Computed values

Compound & Space group & Case & Theory & Remark & Result \\
\hline
an isolated pair of neutral Mg and Nb atoms & - & lowest electronic state found, spin-unrestricted & scalar-relativistic r²SCAN & - & S² expectation value at an internuclear distance of 0.2 Å 3.75; S² expectation value at an internuclear distance of 0.25 Å 0.75; S² expectation value at an internuclear distance of 0.3 Å 0.75; S² expectation value at an internuclear distance of 0.35 Å 0.75; S² expectation value at an internuclear distance of 0.4 Å 0.75; S² expectation value at an internuclear distance of 0.45 Å 3.76 \\
C & Fd-3m, cubic & arsenic-aluminum pair (AsC–AlC), in its lowest form at each charge & DD-r²SCAN & the pair may not be bound & (+/2+) charge transition level above the VBM 0.60 eV; pressure coefficient of the (+2/+1) charge transition level with respect to the valence band edge 8 meV/GPa; ∂(E$_{CBM}$ − ε(+2/+1))/∂P -3 meV/GPa \\
Σ3 (111)[1-10] symmetric tilt CSL boundary in CsCl-type NiAl with Al substituted by Mo & - & one solute atom per 0.57 nm² & DFT-PBEsol & not checked against measurements & Rice-Wang strengthening energy per solute atom (positive = strengthening, negative = embrittling), solute in its most stable site on either fracture surface 0.03 eV \\
a-InGaZnO$_{4}$ at a low density of 5.24 g/cm³ & - & Ga atom (with a share of the trapped electrons; neighbours O at 1.90, 1.92 and 1.96 Å; nearest metal In at 2.70 Å; 2.69 Å from the defect) at interstitial H (charge -1; as a hydroxyl; nearest metals Zn at 2.4 Å, Zn at 2.4 Å, Ga at 2.7 Å, In at 3.0 Å and Zn at 3.4 Å) & LAK on r²SCAN geometries & such values missed their lab check; a learned potential made the glass; metals trap two of the electrons, and in HSE06 such forms are almost never as stable as charge +1; includes a lasting rearrangement of the glass & C_Q(⁷¹Ga) 18.3 MHz; EFG tensor asymmetry 0.82 \\
RhCl(PF3)2* dissociation into RhCl(PF3)* and PF3* on Si-precovered Rh(111) (10.2 Si/nm²) & - & surface cell area 1.57 nm² & harmonic transition-state theory on RPBE//rev-vdW-DF2 & the surface itself rearranges; only an estimate, as no saddle converged; may be too fast, as any rise to the separated fragments isn't counted & log10 of the reaction probability per gas-surface collision at 300 °C 0.0 \\
gaseous TaCl5⁺ & - & doublet, cation of: tantalum pentachloride & ωB97X-D3(BJ) & - & net Hirshfeld charge on the Ta atom 0.67 e; minimum Hirshfeld charge on a single Cl atom 0.01 e; highest net charge on an individual chlorine atom from Hirshfeld population analysis 0.12 e; Hirshfeld spin on Ta 0.01; lowest Hirshfeld spin population among the chlorine atoms 0.00; highest Hirshfeld atomic spin density on any Cl atom 0.51 \\
a free-standing (-101) film of 8 cation layers cut from monoclinic (P21/c) ZrO2 & - & at +3% biaxial strain, bare & one-shot HSE06 on r²SCAN+rVV10 orbitals and geometries & this method missed its lab check; the k-mesh can miss a band edge & ionisation energy from the bulk band edge (mean of both faces) 7.27 eV \\
gas-phase dissociative ionization e⁻ + SiCl2(py) → SiCl2 + pyridine⁺ + 2 e⁻ & - & py: pyridine & r²SCAN-D4//ωB97X-D3(BJ) & not checked against measurements & thermodynamic energy threshold E$_{thr}$ at 0 K 9.89 eV \\
H-passivated Si(100)-2×1 with each dimer atom bonded to one H & - & reaction Si-H* + HfCl4 → Si-Cl* + HfHCl3, 1.18 nm² cell, gas at 10 Pa & transition-state theory on rev-vdW-DF2//r²SCAN+rVV10 & this method missed its lab check on sticking probabilities & log₁₀ of the net reaction rate per surface site (s⁻¹) at 150 °C, side reactions ignored -9.4; log₁₀ of the net reaction rate per surface site (s⁻¹) at 250 °C, side reactions ignored -7.6; log₁₀ of the net reaction rate per surface site (s⁻¹) at 350 °C, side reactions ignored -6.5; log₁₀ of the net reaction rate per surface site (s⁻¹) at 450 °C, side reactions ignored -5.6 \\
bare copper (111) substrate & - & band of the bend of CH bonded to two C (mixed with the bend of CH bonded to two C and Cu; the 6th highest in wavenumber of 8 such; one mode per cell) at the reacting site after the step aniline → NHPh* + H* (aniline dissociates at a bond to H), 0.9 nm² cell & rev-vdW-DF2 & such values missed their lab check in r2SCAN+rVV10; the product may have lower forms & band position (harmonic approximation) 853 cm-1 \\
reaction RuCp2* → Ru(Cp)* + (Cp)* on Ru(0001) precovered with 5.0 O per nm² & - & 1.59 nm² cell & harmonic transition-state theory on rev-vdW-DF2 & this method missed its lab check on clean surfaces' barriers; DFT didn't follow the whole path; may be too fast, as any rise to the separated fragments isn't counted & log10 of the forward rate coefficient in s⁻¹ at 200 °C -1.3; log10 of the forward rate coefficient in s⁻¹ at 300 °C 1.0; log10 of the forward rate coefficient in s⁻¹ at 400 °C 2.7; log₁₀ of the reaction probability per gas-surface collision at 300 °C, without blocking by the layer -6.5 \\
the gas-phase reaction Ca(OEt)2 → CaH(OEt) + MeCHO & - & - & PBE0-D3(BJ) & not checked against measurements; the saddle lies below the separated products & one-step enthalpic barrier at 298 K 152.3 kJ/mol; single-step entropy of the transition state relative to the reactants at 298 K and 1 bar 4 J/(mol K) \\